We ran RPBE on Mn at the (11$\bar{2}$1)[1$\bar{1}$00] symmetric tilt boundary in hexagonal close-packed Ru (areal solute density 1.19 atoms/nm²) (remark: the same calculation in r2SCAN missed its lab check) and found that its segregation energy at the most stable site, relative to the most stable site in bulk Ru (negative = bound) is -0.28 eV.